{"compound": "CaRhPd2Ga4", "space_group": "R-3m", "method": "DFT-r2SCAN", "n(Rh 4d) per atom summed over filled states": 8.4, "mean energy of the filled rhodium 4d states measured from the Fermi level [eV]": -2.86, "n(Pd 4d) per atom summed over filled states": 9.3, "mean energy of the filled palladium 4d states measured from the Fermi level [eV]": -3.70, "n(Ga 4s) per atom summed over filled states": 1.2, "mean energy of the filled gallium 4s states measured from the Fermi level [eV]": -6.70}